GLLB-SC predicts that Cs3 S4 Ta1 (Pnma) has a calculated minimum direct gap minus fundamental gap from GLLB-SC of 0.00 eV.
GLLB-SC gives Br3 Li1 Mg3 S2 (P3m1) a calculated minimum direct gap minus fundamental gap from GLLB-SC of 0.00 eV.
GLLB-SC gives AgTaS3 (Cmcm) a calculated minimum direct gap minus fundamental gap from GLLB-SC of 0.36 eV.